| crystal | space group | case | method | remark | result |
|---|---|---|---|---|---|
| lithium cadmium indium telluride (LiCd2InTe4) | I-42m, no. 121 | (102) surface plane | r²SCAN+rVV10 | - | ionization potential (IP) 5.58 eV |
| monoclinic ScOF | P21/c | - | r2SCAN | - | shear modulus 69 GPa; elastic modulus 181 GPa |
| cesium cadmium iodide (CsCdI3) | P6_3/mmc, no. 194 | - | r²SCAN+rVV10 | - | crystal density 4.97 g/cm³; signed distance to the hull of all other phases (positive above) 5 meV per atom; cohesive energy per atom 2.43 eV/atom |
| ordered Bi2Te1.5S1.5 | R3m, no. 160 | - | Boltzmann equation in r²SCAN+rVV10 | - | proportion of κ_L due to wave-like phonon tunnelling at 300 K (Boltzmann equation, r2SCAN) 11.86 %; r2SCAN+vdW average phonon linewidth-to-frequency ratio at 300 K 4.3 %; average κ_L at 300 K (BTE, r2SCAN) 1.62 W/(m K) |
| Na-Ca compound Na5Ca2 | I4/mmm, no. 139 | (105) surface plane | r2SCAN | - | surface energy γ 0.32 J/m^2 |
| Ag1 La3 S7 Si1 | P6_3, no. 173 | - | r2SCAN | - | compression modulus 67 GPa |
| thallium copper tin telluride (Tl2Cu2SnTe4) | Fmm2, no. 42 | - | Boltzmann equation in r²SCAN+rVV10 | - | r2SCAN+vdW average phonon linewidth-to-frequency ratio at 300 K 10.5 % |
| magnesium hafnium nitride (MgHf4N5) | C2/m, no. 12 | - | r2SCAN | - | ρ(300 K) 25.1 uOhm cm |
| Cd1 O6 Sb2 | P-31m, no. 162 | - | r²SCAN, without spin-orbit coupling, over all directions | - | m_e* 0.27 mₑ |
| C1 F2 Tb2 | P-3m1, no. 164 | - | r²SCAN+D4 | 4f moments left out | magnetic moment 0.00 μ_B/atom |
| Sc2HfN3 | Immm | - | PBEsol | - | theoretical band gap E_g 0.00 eV |
| Dy | P6_3/mmc, no. 194 | (10-13) surface plane | r²SCAN+rVV10 | - | surface energy γ 1.22 J/m^2 |
| Ba2Si5N8 | Pmn21 | - | r2SCAN | - | crystal density 4.63 g/cm³; signed distance to the hull of all other phases (positive above) -18 meV per atom; cohesive energy per atom 5.75 eV/atom |
| lead platinum oxide (Pb2PtO6) | Pnnm, no. 58 | temperature: 300 | r2SCAN | without scattering by electrons | highest principal lattice thermal conductivity (LTC) at 300 K from an r2SCAN phonon BTE calculation 8.01 W/(m K); κ_L (avg., isotopically pure, 300 K, r2SCAN-BTE) 7.30 W/(m K); r2SCAN phonon thermal conductivity in the a direction at 300 K from Boltzmann transport theory 8.01 W/(m K); lattice thermal cond. κ_latt ∥ b (T = 300 K, r2SCAN, Boltzmann eq.) 7.77 W/(m K); lattice thermal conductivity along [001] at 300 K obtained by solving the BTE with r2SCAN force constants 6.09 W/(m K) |
| Al1 S1 Si1 | R-3m, no. 166 | - | r²SCAN+rVV10 | - | ΔE_f -0.68 eV/atom |
| manganese molybdenum sulfide (MnMo2S4) | C2/m, no. 12 | - | r2SCAN | - | compression modulus 88 GPa |
| Sb1 Sc1 Te3 | Pnma, no. 62 | - | r2SCAN | - | electronic part of the relative permittivity (ε_el) 12.81 |
| titanium niobium carbide (TiNb5C5) | Cm, no. 8 | spin-orbit: if heavy | isotropic Eliashberg theory in r²SCAN | - | superconducting T_c within the isotropic approximation to Eliashberg theory 0.5 K |
| Ag2BeSnS4 | I-42m | - | strained cells' levels (r²SCAN, without spin-orbit coupling) | - | conduction-band deformation potential 3.8 eV |
| Be1 Ge1 P1 Sb1 | Cc, no. 9 | - | r2SCAN | - | r2SCAN phonon thermal conductivity in the a direction at 300 K from Boltzmann transport theory 32.07 W/(m K); lattice thermal cond. κ_latt ∥ b (T = 300 K, r2SCAN, Boltzmann eq.) 30.87 W/(m K); lattice thermal conductivity along [001] at 300 K obtained by solving the BTE with r2SCAN force constants 33.67 W/(m K); cutoff MFP giving half of the total lattice thermal conductivity at 300 K by the BTE with the r2SCAN meta-GGA 405.1 nm; κ_L (avg., isotopically pure, 300 K, r2SCAN-BTE) 34.02 W/(m K); Γ_4ph/Γ_total of heat-carrying phonons at 300 K (r2SCAN, BTE) 6.0 % |
| sodium zinc bromide (Na2ZnBr4) | Pnma, no. 62 | - | Boltzmann equation in r²SCAN | - | mean phonon Γ/ω at 300 K (r2SCAN BTE) 7.56 % |
| Zn4Sn2O7(O3) | Imm2 | - | r2SCAN | - | crystal density 4.34 g/cm³; signed distance to the hull of all other phases (positive above) 312 meV per atom; cohesive energy per atom 3.76 eV/atom |
| Cl4 H8 Hg1 N2 | Cmce, no. 64 | - | the Bethe-Salpeter equation (on r²SCAN's bands) | - | BSE-calculated electron–hole binding energy of the lowest-lying spin-singlet exciton 0.880 eV; splitting between the lowest singlet and the lowest bright exciton 795 meV; offset above S_1 of the lowest singlet exciton that is not optically dark 795 meV; total oscillator strength of the lowest bright exciton 1.08 per nm³; oscillator strength of the first bright exciton along its strongest polarization direction 3.25 per nm³; singlet–triplet energy gap ΔE_ST 386.4 meV |
| anti-ThCr2Si2-type La2BiO2 | - | - | PBEsol | - | shear modulus 33 GPa; elastic modulus 85 GPa |